At the r²SCAN ΔSCF on r²SCAN+rVV10 geometries level, a surface Ge atom (bonded to 3 Ge, and to N of the adsorbate; 0.4 Å below the adsorbate-free surface's top heavy atom) beside the adsorbed product of the step SiH2(NEt2)2 → SiH2(NEt2)* + NEt2* on pristine p(2×2)-reconstructed Ge(100) with buckled dimers (areal coverage of 0.78 per square nanometer) (remark: its lab check passed, but had no case like this; a 3p hole stands in for the 3d one; the product may have lower forms) shows a Ge 3d5/2 binding energy (referenced to the vacuum level of the adsorbate-free surface, calibrated to one measured line) of 34.11 eV, a Ge 3d5/2 binding energy shift relative to the substrate peak of 0.31 eV, a Ge 3d5/2 core-level shift excluding final-state screening, relative to the same line of the substrate of 0.12 eV and a core-hole screening contribution to the Ge 3d5/2 BE shift relative to the substrate signal of 0.19 eV.